{"compound": "Mo(110)-(2×1) with 0.5 ML of O in threefold hollow sites", "system": "C atom (bonded to 3 H and C) of intact adsorbed HexSH, coverage = 0.89/nm2", "method": "PBEsol ΔSCF on r2SCAN+rVV10 geometries", "remark": "its lab check passed, but had no case like this; at best metastable, as a reacted form is lower; the hole is probably overscreened in this small cell", "C 1s XPS peak position on a Fermi-referenced binding-energy scale calibrated with one measured line [eV]": 284.38}
{"compound": "Si(100)-(2×1), with one OH and one H on each dimer, and every OH on the same side of the row", "system": "C atom (in a molecule with no bond to the surface; bonded to 3 H and Si; one of 3 alike) of intact adsorbed SiMe3(NMe2), coverage 0.85 per nm²", "method": "r2SCAN ΔSCF on r2SCAN+rVV10 geometries", "remark": "its lab check passed, but had no case like this", "carbon 1s ionisation energy referred to the adsorbate-free surface's vacuum level after calibration against a single measured line [eV]": 289.15}
{"compound": "clean C54-TiSi2(001)", "system": "C atom (bonded to H and 2 C; one of 4 alike) of intact adsorbed benzotriazole, coverage = 0.64/nm2", "method": "RPBE ΔSCF on r2SCAN+rVV10 geometries", "remark": "its lab check passed, but had no case like this; the thin slab distorts; the surface is metastable, as it has a lower form", "C 1s XPS peak position on a Fermi-referenced binding-energy scale calibrated with one measured line [eV]": 284.75}
{"compound": "a-Al2O3 functionalized with OH at 7.2 groups/nm²", "system": "C atom (bonded to 3 H and C) of intact adsorbed acetic acid, coverage = 0.90/nm2", "method": "r2SCAN ΔSCF on r2SCAN+rVV10 geometries", "remark": "one small patch, and a learned potential made the glass; the surface is metastable, as it has a lower form", "carbon 1s ionisation energy referred to the adsorbate-free surface's vacuum level after calibration against a single measured line [eV]": 291.22}
{"compound": "surface of dried amorphous SiO2, with exposed Si atoms under strain and 1.4 free OH per square nanometre", "system": "C atom (in C5H7O2; bonded to O and 2 C; one of 2 alike) of reacted acetylacetone (enol) (split into C5H7O2 (on Si) and H (on O)), coverage = 0.69/nm2", "method": "PBEsol ΔSCF on r2SCAN+rVV10 geometries", "remark": "its lab check passed, but had no case like this; one small patch, and a learned potential made the glass; the surface is metastable, as it has a lower form; other products may be lower; less sure, as electrons probably drifted into a level that the hole pulls down", "carbon 1s ionisation energy referred to the adsorbate-free surface's vacuum level after calibration against a single measured line [eV]": 293.49}
{"compound": "gaseous tris(diethylamido)gallium (Ga(NEt2)3)", "system": "C atom (bonded to 3 H and C; one of 6 alike), in the isolated-molecule limit", "method": "HSE06 ΔSCF on r2SCAN+rVV10 geometries", "remark": "its lab check passed, but lacked some of these elements", "C 1s binding energy (referenced to the vacuum level, calibrated to one measured line) [eV]": 290.09, "C 1s binding energy shift relative to C bonded to 4 H in gas-phase CH4 [eV]": -0.75}
{"compound": "Ru(0001) with a quarter monolayer of atomic oxygen adsorbed at hcp hollows in a (2×2) arrangement", "system": "C atom (in C6H18N3Sn; bonded to 3 H and N; C-N 1.47 Å; one of 5 alike) of reacted Sn(NMe2)4 (split into C6H18N3Sn (on Ru) and C2H6N (on Ru)), coverage = 0.99/nm2", "method": "PBEsol ΔSCF on r2SCAN+rVV10 geometries", "remark": "its lab check passed, but had no case like this; other products may be lower", "C 1s XPS peak position on a Fermi-referenced binding-energy scale calibrated with one measured line [eV]": 284.89}
{"compound": "hydroxylated monoclinic HfO2(-111), with 2.3 terminal OH and 2.3 bridging OH per nm²", "system": "C atom (bonded to 2 H, O and C; one of 4 alike) of intact adsorbed Si(OEt)4, coverage 0.76 per nm²", "method": "r2SCAN ΔSCF on r2SCAN+rVV10 geometries", "remark": "its lab check passed, but had no case like this", "carbon 1s ionisation energy referred to the adsorbate-free surface's vacuum level after calibration against a single measured line [eV]": 291.33}
{"compound": "β-Si3N4(0001) termination carrying 6.0 NH2 + 6.0 NH per nm²", "system": "C atom (bonded to H and 2 C; one of 3 alike) of intact adsorbed MgCp2, coverage = 0.67/nm2", "method": "r2SCAN ΔSCF on r2SCAN+rVV10 geometries", "remark": "its lab check passed, but had no case like this; partly dissociated, with a bond stretched by over 18%", "carbon 1s ionisation energy referred to the adsorbate-free surface's vacuum level after calibration against a single measured line [eV]": 287.55}
{"compound": "bare (110) face of RuAl", "system": "C atom (bonded to H and 2 C, and to Ru of the surface; one of 2 alike) of intact adsorbed pyrrole, coverage = 1.00/nm2", "method": "PBEsol ΔSCF on r2SCAN+rVV10 geometries", "remark": "its lab check passed, but had no case like this", "C 1s XPS peak position on a Fermi-referenced binding-energy scale calibrated with one measured line [eV]": 284.26}
{"compound": "bare amorphous InGaZnO4", "system": "C atom (in C2H5; bonded to 2 H and C, and to Ga of the surface) of reacted AlEt3 (split into C4H10Al (on O) and C2H5 (on Ga)), coverage 0.86 per nm²", "method": "PBEsol ΔSCF on r2SCAN+rVV10 geometries", "remark": "its lab check passed, but had no case like this; one small patch, and a learned potential made the glass; other products may be lower", "carbon 1s ionisation energy referred to the adsorbate-free surface's vacuum level after calibration against a single measured line [eV]": 289.81}
{"compound": "bare Ir(111) slab", "system": "C atom (bonded to 3 H and C) of intact adsorbed EtOH, coverage = 0.98/nm2", "method": "r2SCAN ΔSCF on r2SCAN+rVV10 geometries", "C 1s XPS peak position on a Fermi-referenced binding-energy scale calibrated with one measured line [eV]": 284.37}